Simulation summary

clean (111) surface of iridium, Al atom (in C3H9AlN; bonded to N, and to 3 Ir of the surface) of reacted AlH3(NMe3) (split into C3H9AlN (on Ir) and 3 × H (on Ir)), coverage 0.98 per nm² by PBEsol ΔSCF on r2SCAN+rVV10 geometries (remark: not checked against measurements; other products may be lower) => core-level Al 2p3/2 binding-energy shift (relative to Al bonded to 3 H and N in gaseous AlH3(NMe3), after adding the adsorbate-free surface's work function) 0.73 eV